DFT results

At the PBEsol ΔSCF on r2SCAN+rVV10 geometries level, a Cl atom (in Cl5Si2; bonded to Si, and to Hf of the surface; one of 2 alike) of the adsorbed product of the step O-H* + Si2Cl6 → O-Si(SiCl3)Cl2* + HCl (SiCl3 = trichlorosilyl) on OH-terminated m-HfO₂(1̄11) (terminal OH: 2.3 nm⁻², bridging OH: 2.3 nm⁻²) (adsorbed at an areal density of 0.76/nm²) (remark: its lab check passed, but had no case like this; the product may have lower forms) shows a Cl 2p3/2 binding energy (referenced to the vacuum level of the adsorbate-free surface, calibrated to one measured line) of 204.02 eV. According to ωB97M-V//r2SCAN+rVV10, the reaction O-SiH2(NEt2)* + H2O + H2O → O-SiH2(OH)* + HNEt2 + H2O (co-reactant's ligand exchange; following O-H* + SiH2(NEt2)2 → O-SiH2(NEt2)* + HNEt2; the grafted Si is bonded to one O of the surface) on α-cristobalite SiO₂(101) surface with a single-silanol density of 4.9 nm⁻² (surface supercell of 1.63 nm²) (remark: r2SCAN+rVV10 missed its lab check on barriers; a higher saddle may lie on the way) has an E_a from the adsorbed state of 1.09 eV, a TS energy vs. separated reactants of 0.06 eV and a reverse barrier from an intermediate of 1.20 eV. At the B3LYP-D4/C-PCM level, the fourth transition state in the aqueous cleavage of the Si-N bond of Si(NH2)3-NHCH3 (a cluster model of SiCN) by H3PO4 (3 further explicit waters, etchant at 1 mol/L, associative path; at this point: Si-N breaks) shows a Si–N(leaving group) distance of 2.936 Å and a magnitude of the imaginary frequency ν‡ of 109 cm-1. At the HSE06 ΔSCF on r2SCAN geometries level, an O atom (neighbours Ga at 1.84 Å (which has 4 O), Zn at 1.99 Å (4 O), Zn at 2.02 Å (4 O)) in amorphous oxide with a metal composition of In:Ga:Zn = 1:1:4 (quenched sample no. 1, free of defects) (remark: not checked against measurements; a learned potential made the glass) shows an O 1s core-level binding energy shift relative to the O average in the defect-free film of -0.31 eV. At the harmonic transition-state theory on rev-vdW-DF2 level, I loss from SiCl₃I* to give SiCl₃* and I* on the Si-terminated (101̄1) facet of hexagonal-phase MoSi₂ (remark: this method missed its lab check on barriers) shows a log10 of the forward rate constant in s⁻¹ at 200 °C of 9.5, a log10 of the forward rate constant in s⁻¹ at 300 °C of 10.0, a log10 of the forward rate constant in s⁻¹ at 400 °C of 10.4 and a log10 of the reactive sticking probability at 300 °C of -2.4. According to r2SCAN, the hcp Ru(0001) / AlAu2-terminated P21/m AuAl(101) junction (lower crystal first, 10:2 ratio of surface cells, max. strain 2.7%, 8° between close-packed directions of adjacent crystals) (remark: an idealized interface) has a net Bader charge per unit area of the lower Ru of -3.0 e/nm² and a net Bader charge per unit area on the top AuAl of 3.0 e/nm². At the harmonic transition-state theory on rev-vdW-DF2 level, the reaction CH2C(CH2)NC* → CH2CCH2* + CN* on Ni/Si-terminated NiSi(111) (remark: this method missed its lab check on barriers) shows a log10 of the forward rate constant in s⁻¹ at 200 °C of 5.0, a log10 of the forward rate constant in s⁻¹ at 300 °C of 6.5, a log10 of the forward rate constant in s⁻¹ at 400 °C of 7.6 and a 300 °C reverse rate constant per site at unit coverages, log10(k/s⁻¹) of 2.4. At the ωB97X-D3(BJ) level, gaseous SiMe2(OSiMe3)2 (name: octamethyltrisiloxane) shows a Hirshfeld charge per CH₃ group of -0.09 e, an algebraically smallest Hirshfeld charge of an individual silicon atom of 0.45 e, a most positive silicon Hirshfeld atomic charge of 0.50 e and a charge on each oxygen atom by Hirshfeld partitioning of -0.36 e. At the r2SCAN level, Co on In's site in bixbyite In2O3 (space group Ia-3) (S6-symmetric In site, neutral) shows an on-site spring constant k_min of cobalt in the most compliant direction of 20.1 eV/Å², an intermediate principal value of the onsite force-constant tensor Φ_ii of the cobalt atom of 21.3 eV/Å² and a Co self-force constant along the stiffest principal axis of 21.3 eV/Å². According to HSE06, a Hf dopant on a Ge site (Hf_Ge) in alpha-GeSe (space group Pnma, No. 62) (remark: spin-orbit coupling matters here, and is left out; a less sure level; less sure for a partly filled d or f shell) has an ε(+1/+2) − E_v of 0.81 eV, an E_c − ε(+1/+2) of 0.55 eV, an ε(0/+1) − E_v of 1.15 eV and a donor ionization energy (0/+1) of 0.21 eV. At the r2SCAN level, tetragonal (P42/nmc) Hf0.5Zr0.5O2 with Ti on 6.25% of the cation sites (clamped to the polar phase's (001) plane at -2% biaxial strain, in its own lowest orientation, one quasi-random Hf15Zr15Ti2O64 cell) (remark: not checked against measurements; the tetragonal cell has distorted in this method) shows a calculated E_g (counting any defect levels) of 3.68 eV. According to transition-state theory on HSE06-D3(BJ)//r2SCAN+rVV10, the reaction N-H* + MoO2Cl2 → N-MoO2Cl* + HCl at a full inhibitor layer of 1,2,4-triazole (bound by triazole + NH2* → C2H2N3* + NH3; 3.4 per nm²) on amorphous Si₃N₄ with surface densities of 4.3 NH₂ and 4.3 NH per nm² (supercell area 1.16 nm², p_gas = 10 Pa) (remark: not checked against measurements; its edge-sharing tetrahedra may be unusually reactive; one patch of a glass that a learned potential made; other bonds change too; the slab has a lower form; with estimated vibrations) has a log10 of the net turnover frequency in s⁻¹ at 250 °C, neglecting competing reactions of -4.3, a log10 of the net turnover frequency in s⁻¹ at 400 °C, neglecting competing reactions of -3.5 and a log10 of the net turnover frequency in s⁻¹ at 550 °C, neglecting competing reactions of -2.9. According to transition-state theory on r2SCAN-D4//PBE0-D3(BJ), the gas-phase reaction BCl2(O2CH) → BHCl2 + CO2 (remark: not checked against measurements) has a log10 of the HPL rate constant k∞ in s⁻¹ at 200 °C of -4.3, a log10 of the HPL rate constant k∞ in s⁻¹ at 300 °C of -1.3 and a log10 of the HPL rate constant k∞ in s⁻¹ at 400 °C of 0.8. According to HSE06 on r2SCAN geometries, an In atom (neighbours O at 2.05, 2.12, 2.15 and 2.24 Å; nearest metal Ga at 3.06 Å; 1.89 Å from the defect) with the most spin in its sphere at an O vacancy (charge +1; the missing O was bonded to 4 In; nearest metals In at 1.9 Å, In at 2.1 Å, In at 2.3 Å, In at 2.5 Å and Ga at 3.4 Å) in amorphous In-Ga-O with In:Ga = 2:1 (remark: not checked against measurements; a learned potential made the glass; it may ionize in a larger cell; this method's Ga and In couplings were 30 to 70% too small in two measured radicals; the isotropic part lacks core polarization; this form is never the stable one in HSE06) has a ¹¹⁵In hyperfine tensor average (A_xx + A_yy + A_zz)/3 of 1541 MHz, a smallest-magnitude principal value of the ¹¹⁵In hyperfine tensor of 1505 MHz, a ¹¹⁵In HFCC (intermediate-magnitude principal component) of 1506 MHz and a ¹¹⁵In A-tensor principal value (largest by absolute value) of 1613 MHz. According to r2SCAN, interstitial N₂ in low-density a-InGaZnO₄ (4.75 g/cm³) (net charge 0, intact N₂ molecule, not metal-bound at either N) (remark: a learned potential made the glass) has an interatomic distance in the N–N bond of 1.093 Å, a harmonic frequency of the defect's highest localized mode with the host clamped of 2423 cm-1 and a mean Bader charge on those nitrogen atoms of -0.01 e. At the rev-vdW-DF2 level, SiH2I2 adsorbed on bare cubic TaN(100), distorted (coverage 0.65 per nm², reacted: split into SiH2I (on Ta) and I (on Ta), 1 I-Si bond opened) (remark: the same calculation in r2SCAN+rVV10 missed its lab check; the thin slab distorts; the surface is metastable, as it has a lower form; other products may be lower) shows a reactive adsorption energy relative to the gas-phase molecule (negative = exothermic) of -3.41 eV. According to r2SCAN with semicore states, a Ga atom (bonded to 5 O at 1.84 to 2.20 Å) in amorphous oxide with a metal composition of In:Ga:Zn = 2:1:1 (quenched sample no. 6, free of defects) (remark: such values missed their lab check; a learned potential made the glass) has a ⁷¹Ga quadrupolar coupling constant C_Q of -9.0 MHz. At the r2SCAN+rVV10 level, HfI4 adsorbed on amorphous Ta2O5 with 4.7 OH per nm² (1.27 nm² cell) (remark: includes a surface proton's move; one patch of a glass that a learned potential made; the slab has a lower form) shows a shortest adsorbate–surface Hf–O distance (Hf of the adsorbate, O of the surface) of 1.88 Å, a largest Hf-I bond stretch on adsorption of 11 % and a net charge of the adsorbed molecule by Bader charge analysis of -0.12 e. At the optB88-vdW//rev-vdW-DF2 level, SiOH adsorbed on Ru(10-15) (remark: the same calculation in rev-vdW-DF2 missed its lab check) shows a formation energy relative to H₂O(g), SiH₄(g) and H₂(g) of -3.17 eV. According to ωB97M-V//ωB97X-D3(BJ), gaseous C2F3Br (name: bromotrifluoroethylene) has a C 2p character of the orbital vacated on vertical ionization of 44 %, a Br 4p character of the orbital vacated on vertical ionization of 28 %, a F 2p character of the orbital vacated on vertical ionization of 21 %, a hole-orbital weight outside the occupied free-atom shells (vertical ionization) of 6 % and a root-mean-square (RMS) radius of the orbital from which the electron is removed in vertical ionization of 1.7 Å. According to HISS, a carbon dangling bond back-bonded to three silicon atoms near the interface of SiO₂ on the polar basal faces of 4H-SiC (model #4) (interface 2 (SiO₂ on the carbon face, (0001̄), of 4H-SiC), 0.9 Å into the 4H-SiC) (remark: one site in one model; one charge is only metastable; the same calculation in HSE06 failed its lab check) has a position of the +1/0 charge transition level relative to the valence-band maximum of 4H-SiC of -0.31 eV. According to transition-state theory on optB88-vdW//r2SCAN+rVV10, the reaction Mo(MeCp)(CO)2(NO) → Mo(MeCp)(CO)(NO)* + CO* (Mo(MeCp)(CO)2(NO) = dicarbonyl(methylcyclopentadienyl)(nitrosyl)molybdenum) at a full inhibitor layer of butanethiol (bound by BuSH → C4H9* + S* + ½ H2; 2.7 per nm²) on bare W(110) surface (supercell area 1.48 nm², p_gas = 10 Pa) (remark: not checked against measurements; from a constrained structure, not a true saddle; the inhibitors move aside, over an unknown barrier; the top may be a constrained point on the way into the layer; with estimated vibrations) has a log10 of the rate constant from the adsorbed state in s⁻¹ at 250 °C of -0.7. At the CCSD(T)//ωB97X-D3(BJ) level, dissociative electron capture by gaseous SeHCl to give SeH + Cl⁻ (remark: not checked against measurements) shows a thermodynamic energy threshold E_thr at 0 K of -1.07 eV. At the transition-state theory on r2SCAN+rVV10 level, dicarbonyl(methylcyclopentadienyl)(nitrosyl)molybdenum adsorbed on a full inhibitor layer of acetylacetone (enol) (bound by Hacac → C5H7O2* + ½ H2; 3.3 per nm²) on bare Mo(110) (1.54 nm² cell) (remark: not checked against measurements; with estimated vibrations) shows an Arrhenius activation energy for molecular desorption (250 °C) of 0.54 eV, a log10 A (s⁻¹), molecular desorption, 250 °C of 17.9, a base-10 logarithm of the rate constant for desorption of the intact molecule in s⁻¹ at 150 °C of 11.5 and a base-10 logarithm of the rate constant for desorption of the intact molecule in s⁻¹ at 250 °C of 12.7. At the HSE06+D3(BJ) level, a Se vacancy with added N near the interface of amorphous HfO2 on monolayer WSe2 (defect depth 1.6 Å from interface 1, host monolayer WSe₂) (remark: one site in one model) shows a net spin moment, q = +1 of 0.00 μ_B, a nearest-neighbour distance of the N atom (N–W), q = +1 of 1.964 Å and a q_IAO(N), charge state +1 of -0.64 e. At the rev-vdW-DF2 level, substitutional N at an inner S site in a freestanding TiS₃ monolayer (remark: such values missed their lab check) shows an ε(0/+1) − E_v of -0.34 eV, a donor ionization energy (0/+1) of 0.64 eV, a vacuum-referenced (+1/0) charge transition level of -5.92 eV, an acceptor ionization energy (-1/0) of 0.38 eV, an E_c − ε(-1/0) of -0.08 eV and a vacuum-referenced (0/-1) charge transition level of -5.20 eV. According to PBEsol, cubic rocksalt (B1) AlN with 25% scandium substitution on the cation sublattice (0 GPa, Al₃₆Sc₁₂N₄₈ quasirandom supercell, single configuration) has an a-axis lattice constant of 4.171 Å. At the RPBE//rev-vdW-DF2 level, an overlayer of CHC on Si-terminated C54-phase TiSi₂(111) (A = 1.36 nm²) (remark: not checked against measurements; the surface itself rearranges; a forced packing, past saturation) shows a mean formation energy per adsorbate at 12.5 per nm², against CH₄(g) and H₂(g) of 4.44 eV. At the r2SCAN+rVV10 level, a freestanding Hf₀.₅Zr₀.₅O₂ membrane with (201) faces and 5 cation layers, derived from the antipolar orthorhombic Pbca polymorph (indices in the a, b, c = 10.0, 5.2, 5.1 Å setting, Hf/Zr alternating plane by plane, adsorbate-free) (remark: not checked against measurements; it may have no barrier to the lower form; only metastable) shows a mean d(M–O_2c) on the higher-E_vac face of 2.00 Å, a mean QTAIM charge of O coordinated by 2 cations at the surface with the higher vacuum level of -1.26 e, a mean d(M–O_3c) on the higher-E_vac face of 2.12 Å and a mean QTAIM charge of O coordinated by 3 cations at the surface with the higher vacuum level of -1.30 e. At the ωB97M-V//ωB97X-D3(BJ) level, the product complex of the gas-phase reaction Ru(C2H5)Cp(CO)2 + Si(O)(OSiH3)3 → Ru(C2H4)Cp(CO)2 + Si(OH)(OSiH3)3 (doublet; second reactant: a molecular model of a non-bridging oxygen, which is an Si-O radical; surface modeled: silica) (remark: not checked against measurements) shows an enthalpy at 298 K with respect to the infinitely separated reactants of -155.2 kJ mol⁻¹. According to PBEsol, Ru at the coincidence interface of Cu(111) with β-Si3N4(0001) (one solute atom per 0.50 nm², matched at 9:1 surface cells, rotated by 0°, Si3N4 strained by -0.3% and -0.3%) (remark: not checked against measurements; an idealized interface, with no sites tried inside the Si3N4) has a ΔE_seg for the most stable segregation site, bulk Cu substitutional reference (negative = attractive) of -0.41 eV. According to r2SCAN, B at the Rh(111)/β-Si₃N₄(0001) coincidence interface (one solute per 1.56 nm² of interface, lattice-matched at 25:3 surface cells with a 30° twist, mismatch strain of 2% and 2% taken up by Si₃N₄) (remark: not checked against measurements; an idealized interface, with no sites tried inside the Si3N4; the host has moments that may be an artifact; may not be fully relaxed; includes a transfer of charge that parted faces wouldn't have) has a ΔE_FS of an interstitial solute, bulk Rh site to Si₃N₄ fracture surface (negative if bound) of 0.00 eV.